Rh2Al8Ge (space group C2/m) by r²SCAN -> elastic stiffness C15 0.2 GPa
CsCuPuSe3 (space group Cmcm) by r2SCAN+rVV10 shifted to the HSE06 gap -> index of refraction n for 589 nm light 2.19
C20H12F4N2 (space group P21/c) by r2SCAN+rVV10 shifted to the HSE06 gap -> Abbe number 5.7
ZnSnO3 (zinc tin trioxide) (space group R-3c), holes by HSE06+SOC -> Seebeck coefficient S at room temperature and doping concentration 1e+18 cm⁻³ 733 μV K⁻¹, Seebeck coefficient S at room temperature and doping concentration 1e+19 cm⁻³ 535 μV K⁻¹, Seebeck coefficient S at room temperature and doping concentration 1e+20 cm⁻³ 337 μV K⁻¹, Seebeck coefficient S at room temperature and doping concentration 1e+21 cm⁻³ 146 μV K⁻¹